Computed values

compound, case, functional, remark, result
clean α-Al2O3(0001) surface, "ordered monolayer of the amine C10H6F17N (R-NH2 → RNH2*, R = 1H,1H,2H,2H-perfluorodecyl), surface density 3.41 molecules per nm², 2 in each cell", BEEF-vdW on rev-vdW-DF2 geometries, this kind of calculation missed its lab check; such changes were mostly too negative, "surface-dipole contribution to the work function change on coating (vacuum-level step, no band bending) -1.08 eV"
clean Mo(110) single-crystal surface, "ordered monolayer of the phosphonic acid C12H24F3O3P (R-PO(OH)2 → RPO3H* + ½ H2, R = 12,12,12-trifluorododecyl), surface density 4.09 molecules per nm², 2 in each cell", r2SCAN+rVV10 on rev-vdW-DF2 geometries, this kind of calculation missed its lab check; such changes were mostly too negative, WF shift vs. uncoated substrate -0.57 eV
clean W(110) single-crystal surface, "ordered monolayer of the alcohol C8H18O (R-OH → RO* + ½ H2, R = octyl), surface density 3.54 molecules per nm², 1 in each cell", optB88-vdW on rev-vdW-DF2 geometries, this kind of calculation missed its lab check; such changes were mostly too negative; noisy by about 0.05 eV, WF shift vs. uncoated substrate -1.89 eV
clean TiN(100) surface, "ordered monolayer of the phosphonic acid C12H11O3P (R-PO(OH)2 → RPO3H* + ½ H2, R = biphenyl-4-yl), surface density 4.48 molecules per nm², 2 in each cell", rev-vdW-DF2, this kind of calculation missed its lab check; such changes were mostly too negative, WF shift vs. uncoated substrate -0.02 eV
clean Cu(100) single-crystal surface, "ordered monolayer of the carboxylic acid C5H10O2 (R-COOH → RCOO* + ½ H2, R = butyl), surface density 4.51 molecules per nm², 2 in each cell", rev-vdW-DF2, this kind of calculation missed its lab check; such changes were mostly too negative, WF shift vs. uncoated substrate -1.00 eV
bare monoclinic HfO2(001), "ordered monolayer of the amine C10H6F17N (R-NH2 → RNH2*, R = 1H,1H,2H,2H-perfluorodecyl), 3.79 molecules per nm², 1 per cell", rev-vdW-DF2, this kind of calculation missed its lab check; such changes were mostly too negative, "surface-dipole contribution to the work function change on coating (vacuum-level step, no band bending) -1.54 eV"
α-cristobalite SiO2(101) slab with a single-silanol surface coverage of 4.9 per nm², "ordered monolayer of the silanetriol C6H8O3Si (O-H* + R-Si(OH)3 → O-Si(OH)2R* + H2O, R = phenyl), surface density 2.45 molecules per nm², 1 in each cell", r2SCAN+rVV10 on rev-vdW-DF2 geometries, this kind of calculation missed its lab check; such changes were mostly too negative; the silanes aren't cross-linked, "surface-dipole contribution to the work function change on coating (vacuum-level step, no band bending) 0.24 eV"
bare Cu2O(111), "ordered monolayer of the phosphonic acid C12H24F3O3P (R-PO(OH)2 → RPO3H* + H*, R = 12,12,12-trifluorododecyl, H* on a surface anion), 2.15 molecules per nm², 2 per cell", optB88-vdW on rev-vdW-DF2 geometries, "this kind of calculation missed its lab check; such changes were mostly too negative; a non-stoichiometric surface may be more stable; a proton has passed between the heads, so the equation gives their average form; includes a rearrangement of the surface", "surface-dipole contribution to the work function change on coating (vacuum-level step, no band bending) -0.20 eV"
clean (001) surface of monoclinic WO3, "ordered monolayer of the carboxylic acid C12H24O3 (R-COOH → RCOO* + H*, R = 11-hydroxyundecyl, H* on a surface anion), surface density 1.84 molecules per nm², 1 in each cell", optB88-vdW on rev-vdW-DF2 geometries, "this kind of calculation missed its lab check; such changes were mostly too negative; protons moved, so the layer isn't quite the equation's product", "surface-dipole contribution to the work function change on coating (vacuum-level step, no band bending) -1.26 eV"
"4H-SiC(0001), with one OH on each top Si atom", "ordered monolayer of the silanetriol C12H28O3Si (O-H* + R-Si(OH)3 → O-Si(OH)2R* + H2O, R = dodecyl), surface density 4.88 molecules per nm², 2 in each cell", r2SCAN+rVV10 on rev-vdW-DF2 geometries, this kind of calculation missed its lab check; on the hexagonally stacked one of this polytype's two terraces; such changes were mostly too negative; the silanes aren't cross-linked, "surface-dipole contribution to the work function change on coating (vacuum-level step, no band bending) -0.01 eV"
"TiO2(101) (anatase, clean surface)", "ordered monolayer of the carboxylic acid C5H10O2 (R-COOH → RCOO* + H*, R = butyl, H* on a surface anion), surface density 3.45 molecules per nm², 2 in each cell", optB88-vdW on rev-vdW-DF2 geometries, this kind of calculation missed its lab check; such changes were mostly too negative, "surface-dipole contribution to the work function change on coating (vacuum-level step, no band bending) -1.24 eV"
clean (-111) surface of monoclinic ZrO2, "ordered monolayer of the amine C8H19N (R-NH2 → RNH2*, R = octyl), surface density 4.51 molecules per nm², 2 in each cell", rev-vdW-DF2, this kind of calculation missed its lab check; such changes were mostly too negative, "surface-dipole contribution to the work function change on coating (vacuum-level step, no band bending) -2.47 eV"